DFT results

crystal	symmetry	system	functional	remark	result
c-indium(III) oxide	-	Ru_In, most stable geometry for each charge state	DD-r²SCAN	a doubtful electronic state; not checked against measurements	relaxation volume of the defect with charge 0 -5.0 Å3
wurtzite AlN	P63mc	Se on N's site, in its lowest form at each charge	r²SCAN	not checked against measurements	relaxation volume of the defect with charge 0 18.3 Å3; dE_f/dε for biaxial strain in the (001) plane, tension positive, q = 0 -323 meV/%; dE_f/dε for uniaxial stress ∥ [100] (ε > 0 in tension, q = 0, min. over orientations) -120 meV/%; strain derivative of the defect formation energy for uniaxial stress along [100] (tensile strain positive), charge state 0, maximum over defect orientations -105 meV/%
AuAl2	Fm-3m	N trapped at a vacancy of Al, N next to 4 Al, one Au atom moved from its own site to a site of Al	r²SCAN	rough, from a coarse k-mesh	defect relaxation volume -9.0 Å3
diamond cubic Si	Fd-3m	B on Si's site next to In on Si's site, in its lowest form at each charge	HSE06	the spin is unsure	relaxation volume of the defect with charge 0 -3.0 Å3; dE_f/dε for biaxial strain in the (001) plane, tension positive, q = 0 23 meV/%; dE_f/dε for uniaxial stress ∥ [110] (ε > 0 in tension, q = 0, min. over orientations) -22 meV/%; strain derivative of the defect formation energy for uniaxial stress along [110] (tensile strain positive), charge state 0, maximum over defect orientations 43 meV/%
α-aluminum oxide	R-3c	Ru_i, in the lowest-energy configuration along its migration path	r²SCAN	a rival form or path lies close; not checked against measurements	relaxation volume in charge state +1 with the Fermi level at the valence band maximum 16.7 Å3; relaxation volume of the defect with charge +1, electron chemical potential at the CBM 24.6 Å3
monoclinic zirconium dioxide	P21/c	H_i-F_i, most stable geometry for each charge state	DD-r²SCAN	the pair may not be bound; not checked against measurements	relaxation volume in charge state -2 with the Fermi level at the valence band maximum 6.9 Å3; relaxation volume of the defect with charge -2, electron chemical potential at the CBM 6.2 Å3; ∂E^f/∂ε_biax, (001) plane, tensile ε > 0, q = -2, EF = VBM -73 meV/%; slope of defect formation energy vs. tensile strain, uniaxial stress along [100], charge -2, Fermi level at the valence band edge -86 meV/%
tungsten	Im-3m	S_i	r²SCAN	-	Ω_rel (supercell size: 216 sites) 19.1 Å3; nearest defect atom–W distance 2.12 angstrom; Q_Bader(S), defect atom -1.39 e
fcc elemental silver	-	Va_Ag-Ru_Ag, in the lowest-energy configuration along its migration path	RPBE	a rival form or path lies close; the same calculation in PBEsol missed its lab check	defect relaxation volume -9.5 Å3